Computed values

interstitial Cu near the interface of SiO2 on Si3N4, 0.5 Å into the amorphous SiO2 from interface 2, bonded to 2 N + 2 O at charge +2, bonded to 1 N + 1 O + 2 Si at charge -1 by HSE (remark: one site in one model; this method missed its lab check) -> isotropic 63Cu hyperfine parameter at the most spin-polarized atom in charge state 0 -39.9 MHz